Simulation summary

We ran ωB97X-D3(BJ) on the gas-phase protolysis Co(tmeda)Cl2 + CH3CH(CH3)OH → Co(CH3CH(CH3)O)(tmeda)Cl + HCl (tmeda: tetramethylethylenediamine) and found that its newly formed Co–O bond distance in product 1 is 1.85 Å, its Mayer bond order (MBO) of the newly formed Co–O bond in the first product is 0.78, its Hirshfeld charge of Co in the first product is 0.27 e, its H–Cl internuclear separation for the new bond in the second-listed product is 1.28 Å and its MBO of the newly formed H–Cl bond in product 2 is 0.99.
We ran ωB97X-D3(BJ) on the gas-phase formation of Co(CH3O)Cl and HCl from CoCl2 and CH3OH by protonolysis and found that its newly formed Co–O bond distance in product 1 is 1.72 Å, its Mayer bond order (MBO) of the newly formed Co–O bond in the first product is 1.02, its Hirshfeld charge of Co in the first product is 0.45 e, its H–Cl internuclear separation for the new bond in the second-listed product is 1.28 Å and its MBO of the newly formed H–Cl bond in product 2 is 0.99.